Calculated properties

Task: estimate the PBEsol on HSE06 geometries result for Mo on Zr's site in monoclinic ZrO2 [P21/c] (charge -1, spin 3/2, about C1 symmetry, nucleus: O with 3 Zr at 2.13 to 2.26 Å and 1 Mo at 2.22 Å, 2.22 Å from the atom with the most spin).
Answer: isotropic ¹⁷O hyperfine constant A_iso -3.28 MHz, ¹⁷O anisotropic HFCC A_aniso (A∥ = A_iso + 2A_aniso) 1.38 MHz, CQ(¹⁷O) -1.04 MHz and Voronoi spin population of the atom 0.069 electrons

Task: estimate the HSE06 result for the Mn_Al defect in α-Al2O3 (charge 0, spin 2, about C1 symmetry, nucleus: O with 3 Al at 1.88 to 2.01 Å and 1 Mn at 1.95 Å, 1.95 Å from the atom with the most spin).
Answer: isotropic ¹⁷O hyperfine constant A_iso 1.45 MHz, ¹⁷O anisotropic HFCC A_aniso (A∥ = A_iso + 2A_aniso) 1.75 MHz, CQ(¹⁷O) 2.83 MHz, η 0.83, Voronoi spin population of the atom -0.014 electrons and Ns↑ − Ns↓ in the atom's PAW sphere -0.001 electrons

Task: estimate the DD-PBE0 on HSE06 geometries result for a nearest-neighbor Sr_Hf–Cu_i pair in monoclinic HfO2 [P21/c, No. 14] (charge 0, spin 1/2, about C1 symmetry, nucleus: O with 1 Cu at 1.91 Å, 2 Hf at 2.04 to 2.14 Å and 1 Sr at 2.36 Å, 1.91 Å from the atom with the most spin).
Answer: isotropic ¹⁷O hyperfine constant A_iso -39.3 MHz, ¹⁷O anisotropic HFCC A_aniso (A∥ = A_iso + 2A_aniso) -16.3 MHz, CQ(¹⁷O) -4.33 MHz and Voronoi spin population of the atom 0.091 electrons

Task: estimate the r²SCAN on HSE06 geometries result for Sc on Mg's site next to a vacancy of Mg in MgO [Fm-3m] (charge 0, spin 1/2, about Cs symmetry, nucleus: O with 6 Mg at 2.08 to 2.14 Å, 2.94 Å from the atom with the most spin, mean of 2 alike) (remark: HSE06, which gave the structure, may spread the hole too far; in a test radical the isotropic part was over 25% off the all-electron value).
Answer: isotropic ¹⁷O hyperfine constant A_iso -3.71 MHz and ¹⁷O anisotropic HFCC A_aniso (A∥ = A_iso + 2A_aniso) -5.76 MHz

Task: estimate the HSE06 result for a nearest-neighbor Al_Hf–Ta_Hf pair in ordered Hf0.5Zr0.5O2 [Pc, No. 7] (polar orthorhombic phase, Hf and Zr in alternate (001) planes, charge +1, spin 1/2, about C1 symmetry, nucleus: O with 1 Al at 1.96 Å, 1 Hf at 2.05 Å and 1 Zr at 2.19 Å, 2.41 Å from the atom with the most spin).
Answer: isotropic ¹⁷O hyperfine constant A_iso -30.0 MHz, ¹⁷O anisotropic HFCC A_aniso (A∥ = A_iso + 2A_aniso) -24.3 MHz, CQ(¹⁷O) -1.66 MHz, η 0.49, Voronoi spin population of the atom 0.143 electrons and Ns↑ − Ns↓ in the atom's PAW sphere 0.005 electrons

Task: estimate the PBEsol on HSE06 geometries result for Sn on Si's site next to Zr on Si's site in alpha-quartz SiO2 [P3221] (charge +1, spin 1/2, about C1 symmetry, nucleus: O with 1 Sn at 2.01 Å and 1 Zr at 2.33 Å, with the most spin).
Answer: isotropic ¹⁷O hyperfine constant A_iso -20.7 MHz, ¹⁷O anisotropic HFCC A_aniso (A∥ = A_iso + 2A_aniso) -110 MHz, CQ(¹⁷O) -10.2 MHz and Voronoi spin population of the atom 0.772 electrons

Task: estimate the r²SCAN on HSE06 geometries result for a nearest-neighbor F_O–Zr_Y pair in cubic Y2O3 (charge +1, spin 1/2, on the Y site with 6 O at a mean 2.28 Å, about C1 symmetry, nucleus: O with 1 Zr at 2.25 Å and 3 Y at 2.29 to 2.34 Å, 2.25 Å from the atom with the most spin) (remark: in a test radical the isotropic part was over 25% off the all-electron value).
Answer: isotropic ¹⁷O hyperfine constant A_iso -10.3 MHz and ¹⁷O anisotropic HFCC A_aniso (A∥ = A_iso + 2A_aniso) -1.98 MHz

Task: estimate the PBEsol on HSE06 geometries result for Ge on Ga's site next to Zn on Ga's site in β-Ga2O3 [C2/m] (charge +1, spin 1/2, on the Ga site with 4 O at a mean 1.84 Å and the Ga site with 4 O at a mean 1.84 Å, about C1 symmetry, nucleus: O with 2 Ga at 1.91 to 2.03 Å and 1 Zn at 2.01 Å, with the most spin).
Answer: isotropic ¹⁷O hyperfine constant A_iso -35.5 MHz, ¹⁷O anisotropic HFCC A_aniso (A∥ = A_iso + 2A_aniso) -79.0 MHz, CQ(¹⁷O) -4.76 MHz and Voronoi spin population of the atom 0.513 electrons